First-principles data

1. PtNi4 in R-3m, +2% (0001) biaxial strain, out-of-plane dimension fixed: DFT (PBE) (remark: doubtful) energy relative to the unstrained cell 13.76 meV/atom